First-principles data

r2SCAN predicts that cubic scandium monosilicide (Fm-3m, No. 225) has a volume of 20.4 Å³ per atom.
r2SCAN predicts that tetragonal Nb7B2 (P4/mbm, No. 127) has a volume of 15.1 Å³ per atom.
r2SCAN gives Ag3ScGeO5 (P-1) a volume of 13.1 Å³ per atom.
r2SCAN predicts that monoclinic SnBiGeO5 (C2/c, No. 15) has a volume of 14.5 Å³ per atom.
r2SCAN+U predicts that rhombohedral TiFe20O32 (R32, No. 155) has a volume of 11.1 Å³ per atom.
r2SCAN+U+rVV10 gives orthorhombic SnHfCo2O6 (Ibca, No. 73) a volume of 11.6 Å³ per atom.
r2SCAN gives tetragonal Y2CeH6 (I4/mmm, No. 139) a volume of 12.6 Å³ per atom.
r2SCAN+rVV10 gives orthorhombic Rh3BiS6 (Pnma, No. 62) a volume of 18.2 Å³ per atom.
r2SCAN+rVV10 gives hexagonal Cu4NiP2 (P6_3cm, No. 185) a volume of 11.8 Å³ per atom.
r2SCAN predicts that TiW3Si2 (Fdd2) has a volume of 14.5 Å³ per atom.
r2SCAN+rVV10 predicts that monoclinic ZrSbAs (P2/m, No. 10) has a volume of 24.1 Å³ per atom.
r2SCAN+U predicts that monoclinic Ni2KO4 (P2_1/m, No. 11) has a volume of 12.5 Å³ per atom.
r2SCAN predicts that trigonal Al3NiGe3 (P-3m1, No. 164) has a volume of 19.1 Å³ per atom.
r2SCAN+rVV10 gives orthorhombic InRuAs2 (Pmn2_1, No. 31) a volume of 19.0 Å³ per atom.
r2SCAN+rVV10 predicts that rhombohedral SiB2CS2 (R3m, No. 160) has a volume of 12.7 Å³ per atom.
r2SCAN predicts that monoclinic Sn2BaO5 (C2/m, No. 12) has a volume of 14.8 Å³ per atom.
r2SCAN+rVV10 predicts that MnCu4C2S2 (P-1) has a volume of 14.2 Å³ per atom.
r2SCAN+rVV10 gives cubic BiAuBa2 (Fm-3m, No. 225) a volume of 35.5 Å³ per atom.
r2SCAN+rVV10 gives orthorhombic Mn2CoS3 (Pmmn, No. 59) a volume of 17.7 Å³ per atom.
r2SCAN+rVV10 gives tetragonal Na2CsSbSe4 (I-42m, No. 121) a volume of 32.9 Å³ per atom.
r2SCAN+rVV10 predicts that monoclinic ZrGaBiO5 (C2, No. 5) has a volume of 12.8 Å³ per atom.
r2SCAN predicts that monoclinic Ga5Ge2 (C2, No. 5) has a volume of 22.9 Å³ per atom.
r2SCAN gives trigonal Pd15Ni2Sr7 (P-3m1, No. 164) a volume of 19.4 Å³ per atom.
r2SCAN+rVV10 predicts that trigonal CrMgCuTe3 (P3m1, No. 156) has a volume of 23.9 Å³ per atom.